Calculated properties

Formula  Case  Functional  Remark  Result
bare TiN(100)  reaction [C6H6N]* + GaCl3 → Cl* + [C6H6N]GaCl2 at a full inhibitor layer of aniline (bound by aniline → C6H6N* + ½ H2; 4.5 per nm²), 1.78 nm² cell  rev-vdW-DF2//r²SCAN+rVV10  not checked against measurements; an unconfirmed saddle  ΔE‡ relative to the separated reactants 0.83 eV
uncovered cubic TaN(100) in a distorted form  reaction Mo(cht)(CO)3 → Mo(cht)(CO)2* + CO* (Mo(cht)(CO)3 = tricarbonyl(cycloheptatriene)molybdenum), lateral cell area: 1.54 nm²  r²SCAN+rVV10  this method missed its lab check on barriers; a structure isn't fully relaxed; the ideal slab's distortion is peculiar to this cell  ΔE‡ relative to the separated reactants -2.15 eV
bare molybdenum(110)  reaction [O]* + Mo(cht)(CO)3 → [O]Mo(cht)(CO)2* + CO (Mo(cht)(CO)3 = tricarbonyl(cycloheptatriene)molybdenum) at a full inhibitor layer of acetic acid (bound by AcOH → C2H3O* + O* + ½ H2; 3.9 per nm²), in-plane cell area 1.54 nm², pressure of the gas 10 Pa  transition-state theory on rev-vdW-DF2//r²SCAN+rVV10  not checked against measurements; from a constrained structure, not a true saddle; with estimated vibrations  k<sub>B</sub> T² d ln k/dT for the reaction from the adsorbed state at 250 °C 1.18 eV; lg(k/s⁻¹) for the reaction starting from the adsorbed state, 250 °C -1.7; log10 of the reaction probability per impingement at T = 250 °C -14.7
hydroxyl-covered hexagonal La<sub>2</sub>O<sub>3</sub>(0001) (OH coverage 10.0 nm⁻²)  reaction O-H* + Ru(EtCp)2 → O-Ru(EtCp)* + EtCpH (Ru(EtCp)2 = bis(ethylcyclopentadienyl)ruthenium) at a full inhibitor layer of aniline (bound by aniline + OH* → C6H6N* + H2O; 3.3 per nm²), less one molecule per cell,, in-plane cell area 1.20 nm², pressure of the gas 10 Pa  transition-state theory on ωB97M-V//r²SCAN+rVV10  not checked against measurements; other bonds change too; the slab has a lower form; the surface has many forms, and lower ones may exist; with estimated vibrations  log10 of the net turnover frequency in s⁻¹ at 150 °C, neglecting competing reactions -25.6; log10 of the net turnover frequency in s⁻¹ at 250 °C, neglecting competing reactions -21.0; log10 of the net turnover frequency in s⁻¹ at 350 °C, neglecting competing reactions -17.9
bare ruthenium(0001)  reaction Hf(NMe2)4 → Hf(NMe2)3* + NMe2* (Hf(NMe2)4 = tetrakis(dimethylamido)hafnium) at a full inhibitor layer of 1,2-ethanedithiol (bound by ethanedithiol → C2H5S2* + ½ H2; 3.2 per nm²), less one molecule per cell,, in-plane cell area 1.57 nm², pressure of the gas 10 Pa  transition-state theory on optB88-vdW//r²SCAN+rVV10  not checked against measurements; an unconfirmed saddle; the inhibitors move aside, over an unknown barrier; the product can fall back, so it assumes a further step that takes 1 s; with estimated vibrations  log10 of the net turnover frequency in s⁻¹ at 150 °C, neglecting competing reactions -11.4; log10 of the net turnover frequency in s⁻¹ at 250 °C, neglecting competing reactions -13.1; log10 of the net turnover frequency in s⁻¹ at 350 °C, neglecting competing reactions -14.1
α-cristobalite SiO<sub>2</sub>(101) slab terminated by single silanols at a coverage of 4.9 nm⁻²  reaction O-H* + MoCl5 → O-MoCl4* + HCl at a full inhibitor layer of (dimethylamino)trimethylsilane (bound by SiMe3(NMe2) + H* → SiC3H9* + C2H7N; 2.5 per nm²), less one molecule per cell,, lateral cell area: 1.63 nm²  r²SCAN+rVV10  not checked against measurements  ΔE<sub>r</sub> for forming the adsorbed products from the non-interacting reactants -0.54 eV; energy of the separated products relative to the separated reactants -0.47 eV
bare tungsten(110)  reaction MoO2Cl2 → MoOCl2* + O* at a full inhibitor layer of ethanol (bound by EtOH → C2H5O* + ½ H2; 6.7 per nm²), less one molecule per cell,, in-plane cell area 1.48 nm², pressure of the gas 10 Pa  transition-state theory on optB88-vdW//r²SCAN+rVV10  not checked against measurements; from a constrained structure, not a true saddle; the adsorbed precursor is ionized, so this holds only at about one per cell; the reference layer relaxed to a lower form; the top may be a constrained point on the way into the layer; the top of the way in, as none of the reaction's own was located; with estimated vibrations  lg(k/s⁻¹) for the reaction starting from the adsorbed state, 400 °C 12.2
NH<sub>2</sub>/NH-terminated amorphous Si<sub>3</sub>N<sub>4</sub> (4.3 NH<sub>2</sub>/nm², 4.3 NH/nm²)  reaction N-H* + Ru(EtCp)2 → N-Ru(EtCp)* + EtCpH (Ru(EtCp)2 = bis(ethylcyclopentadienyl)ruthenium) at a full inhibitor layer of 1,2-ethanedithiol (bound by ethanedithiol + NH2* → C2H5S2* + NH3; 3.4 per nm²), less one molecule per cell,, lateral cell area: 1.16 nm²  r²SCAN+rVV10  an unconfirmed saddle; one patch of a glass that a learned potential made; the reference layer relaxed to a lower form; the slab has a lower form  Bader atomic charge of the N atom taking part in the reaction, at the transition state -1.59 e; Bader atomic charge of the H atom taking part in the reaction, at the transition state 0.35 e; Bader atomic charge of the Ru atom taking part in the reaction, at the transition state 0.73 e; Bader atomic charge of the C atom taking part in the reaction, at the transition state -0.20 e
amorphous HfO2 with 6.7 OH per nm²  (cyclopentadienyl)tris(dimethylamido)hafnium adsorbed on a full inhibitor layer of octylphosphonic acid (bound by OctPO3H2 + OH* → PC8H17O3* + H* + H2O; 5.0 per nm²), 1.19 nm² cell  transition-state theory on optB88-vdW//r²SCAN+rVV10  not checked against measurements; one patch of a glass that a learned potential made; the reference layer relaxed to a lower form; with estimated vibrations  150 °C rate constant for desorption as the intact molecule, as log10(k/s⁻¹) 10.1; 250 °C rate constant for desorption as the intact molecule, as log10(k/s⁻¹) 11.8; 350 °C rate constant for desorption as the intact molecule, as log10(k/s⁻¹) 13.0
bare tantalum(110)  reaction RuO4 → Ru* + O* + O* + O* + O* (in which further bonds part too), in-plane cell area 1.23 nm², pressure of the gas 10 Pa  transition-state theory on r²SCAN+rVV10  this method missed its lab check on sticking probabilities; a higher saddle may lie on the way; a lower, reacted state exists; a structure isn't fully relaxed; other bonds change too  log10(k_−1/s⁻¹) for the reverse step at 250 °C -13.9; log10 of the reaction probability per impingement at T = 250 °C 0.0
native oxide of molybdenum, modeled as amorphous MoO<sub>3</sub> with 4.1 OH per nm²  reaction [C2H5O]* + HfCl4 → Cl* + [C2H5O]HfCl3 at a full inhibitor layer of ethanol (bound by EtOH + OH* → C2H5O* + H2O; 3.4 per nm²), less one molecule per cell,, lateral cell area: 1.46 nm²  HSE06-D3(BJ)//r²SCAN+rVV10  not checked against measurements; one patch of a glass that a learned potential made; other bonds change too  energy of the separated products relative to the separated reactants 0.09 eV
Cu2O(100) with 5.6 bridging OH per nm² (a model of copper's native oxide), carrying the product of O-H* + Ru(acac)2(CO)2 → O-Ru(acac)(CO)2* + Hacac  H2 adsorbed, 1.43 nm² cell, gas at 10 Pa  transition-state theory on r²SCAN+rVV10  not checked against measurements; the precursor's own reaction is doubtful; the reference surface relaxed to a lower form  base-10 logarithm of the equilibrium fractional coverage of the intact adsorbate at 250 °C, without reactions -7.2
bare cobalt(0001)  reaction C5H14NSi* → CH3* + C4H11NSi* at a full inhibitor layer of (dimethylamino)trimethylsilane (bound by SiMe3(NMe2) → SiC5H14N* + ½ H2; 2.0 per nm²), lateral cell area: 1.47 nm²  transition-state theory on optB88-vdW//r²SCAN+rVV10  r2SCAN+rVV10 missed its lab check on layers' densities and losses; the products may lie far above their lowest places; with estimated vibrations  log10(k_−1/s⁻¹) for the reverse step at 250 °C 5.9
bare copper(111)  reaction [C5H4N]* + Ru(PhEt)(Et-chd) → [C5H4N]Ru(PhEt)* + Et-chd (Ru(PhEt)(Et-chd) = (1-ethyl-1,4-cyclohexadiene)(ethylbenzene)ruthenium) at a full inhibitor layer of pyridine (bound by pyridine → C5H4N* + ½ H2; 4.7 per nm²), lateral cell area: 1.48 nm²  r²SCAN+rVV10  not checked against measurements; a surface atom is drawn up, over an unknown barrier; from a constrained structure, not a true saddle  ΔE‡ relative to the separated reactants 3.15 eV; barrier height measured from the adsorbed state 3.86 eV
hydroxylated wurtzite ZnO(0001) (5.6 bridging OH/nm²)  reaction Ru(tmm)(CO)3 → RuC7H6O3* (in which the surface's O-H bond parts; Ru(tmm)(CO)3 = tricarbonyl(trimethylenemethane)ruthenium) at a full inhibitor layer of (dimethylamino)trimethylsilane (bound by SiMe3(NMe2) + H* → SiC3H9* + C2H7N; 2.8 per nm²), in-plane cell area 1.44 nm², pressure of the gas 10 Pa  transition-state theory on HSE06-D3(BJ)//r²SCAN+rVV10  not checked against measurements; the polar slab has an unscreened field; with estimated vibrations  k<sub>B</sub> T² d ln k/dT for the reaction from the adsorbed state at 250 °C 1.83 eV; lg(k/s⁻¹) for the reaction starting from the adsorbed state, 250 °C -4.6; log10(k_−1/s⁻¹) for the reverse step at 250 °C 10.3; log10 of the gross forward rate per site in s⁻¹ at 250 °C, not corrected for the reverse reaction -15.1
Al<sub>2</sub>O<sub>3</sub> (amorphous, 7.2 surface F per nm²)  reaction F* + MoCl5 → Cl* + MoFCl4 at a full inhibitor layer of aniline (bound by aniline → aniline*; 0.9 per nm²), in-plane cell area 1.11 nm², pressure of the gas 10 Pa  transition-state theory on HSE06-D3(BJ)//r²SCAN+rVV10  not checked against measurements; from a constrained structure, not a true saddle; one patch of a glass that a learned potential made; the products lie above the transition state; the slab has a lower form; with estimated vibrations  k<sub>B</sub> T² d ln k/dT for the reaction from the adsorbed state at 400 °C 0.74 eV; lg(k/s⁻¹) for the reaction starting from the adsorbed state, 400 °C 7.7; log10 of the reaction probability per impingement at T = 400 °C -3.1
wurtzite CoO(0001) with 5.7 bridging OH per nm² (a model of cobalt's native oxide)  tricarbonyl(trimethylenemethane)ruthenium adsorbed on a full inhibitor layer of butylphosphonic acid (bound by BuPO3H2 → PC4H10O3* + H*; 2.8 per nm²), 1.40 nm² cell, gas at 10 Pa  transition-state theory on rev-vdW-DF2//r²SCAN+rVV10  not checked against measurements; this method nearly closes the oxide's gap; with estimated vibrations  base-10 logarithm of the equilibrium fractional coverage of the intact adsorbate at 250 °C, without reactions -9.5